Calculated properties

| Crystal | Functional | Remark | Calculated Eg^dir [eV] |
|---|---|---|---|
| delafossite CuSmO2 | HSE | 4f levels left out | 3.94 |